Calculated properties

Ta2Mn2NbNi (C2/m) by BEEF-vdW (remark: doubtful: it includes the strain energy of another functional's geometry) → ΔE_mix vs. R-3m Ta2Nb3Ni and R-3m Ta2Mn3Ni 30.95 meV atom⁻¹